Calculated properties

DFT-r2SCAN predicts that Hf3Fe3GaGe2 (space group P-62m) has a bulk elastic modulus of 142 GPa.
DFT-r2SCAN predicts that Ta6IrAu(111) surface (space group Pm-3) has a work function Φ of 3.98 eV.